Crystal	Space group	System	Theory	Remark	Result
monoclinic FeYF6	C2/m, #12	2D form, 2-layer-thick film	r²SCAN+rVV10	-	cleaving energy -0.10 J/m²
cubic Ti3Sb (111)	Pm-3m, #221	film 4.7 angstroms in thickness	PBEsol	-	E_vac − EF 4.18 eV
hexagonal SrHSBr (11-20)	P63mc, #186	film 9.3 angstroms in thickness	HSE06	-	calculated band gap 4.74 eV
hexagonal CaBa5 (10-10)	P-62m, #189	film 12.8 angstroms in thickness	HSE12s	doubtful: it includes the strain energy of another functional's geometry	surface formation energy 0.32 J/m²
orthorhombic PdFr2As	Amm2, #38	-	PBEsol	-	DOS near EF (about ±0.4 eV) 0.587 states/eV per atom
tantalum ditelluride (TaTe2)	-	point defect Nb_Ta in a sheet, 1 out of 12	r²SCAN+D3(BJ)-ATM	doubtful: the cells may differ in a second way, such as a distortion that only some of them made, so their differences needn't come from the stated change	energy of substitution -0.66 eV
rhombohedral GaZnAg2Sc4	R-3m, #166	-	HSE03	-	DOS near EF (about ±0.4 eV) 0.598 states/eV per atom
monoclinic W2Nb2S7Te	Cm, #8	point defect Bi_Nb (6-fold site), 1 out of 8	rVV10	doubtful: it relaxed to a cell whose proportions differ from the given one's by over 8%	DOS near EF (about ±0.4 eV) 0.425 states/eV per atom
fluorite calcium fluoride	-	point defect Cu_Ca, 1 out of 8	r²SCAN+D3(BJ)-ATM	-	total spin moment ms of the cell 1 μB; largest on-site spin moment 0.798 μB
CdPbHg6Se8	Pm	-	r2SCAN	-	V/N 30.7 Å^3/atom
tetragonal In2PdZr	P4/mmm, #123	point defect Zr_Pd[0], 32-atom supercell, referenced to the pure elements	PBEsol	-	formation energy E_f 1.58 eV
Cu8AgPt3	-	(001)-cut slab, ~13 Å thick ({111} of the parent cubic lattice), outermost Cu replaced by Ni	HISS	-	magnetic moment 0.16 μB per atom